With DFT-r2SCAN, we obtain for cherepanovite (rhodium monoarsenide) a ρ of 9.46 g/cm³, a decomposition energy (negative if stable) of 23 meV per atom, a cohesive energy (E_coh) of 4.68 eV/atom and a D(EF) of 0.43 per eV per atom. Experimentally, it has a density of 9.72 g/cm³ (cherepanovite, natural mineral with minor Ru, Pt, Ni, calculated from X-ray cell). Calculations on LiGeSiAs3 (Cc, no. 9) with r2SCAN+rVV10 yield an atomic volume of 22 Å3/atom.